First-principles data

Formula & Space group & Method & Remark & Result \\
\hline
Co2AlSi & P4/mmm & GGA-PBEsol & - & D(E) averaged from about 0.2 eV below to about 0.2 eV above EF 0.377 states/eV per atom; mean Fermi speed 4.476 10⁵ m/s; spin polarisation in the vicinity of the Fermi level 30.96 %; shear modulus (VRH average) 115.1 GPa; Young's modulus (Voigt–Reuss–Hill average) 293.9 GPa; C11 392.6 GPa \\
PdIn2 & I4/mcm & TM & doubtful & D(E) averaged from about 0.2 eV below to about 0.2 eV above EF 0.374 states/eV per atom \\
WNi2 & Cmcm & GGA-PBEsol & - & D(E) averaged from about 0.2 eV below to about 0.2 eV above EF 0.464 states/eV per atom; shear modulus (VRH average) 107.2 GPa; Young's modulus (Voigt–Reuss–Hill average) 285.4 GPa; Hill-averaged Poisson ratio 0.331; polycrystalline longitudinal elastic wave velocity vl 5.524 km/s; isotropic aggregate VS 2.776 km/s \\
Hf4N & Cmmm & GGA-PBEsol & - & D(E) averaged from about 0.2 eV below to about 0.2 eV above EF 0.494 states/eV per atom \\